First-principles data

We ran DFT-r2SCAN on La4In3GaO12 (P-1) and found that its energy of mixing from LaInO3 and LaGaO3 in the Pnma structure is 17.01 meV/atom.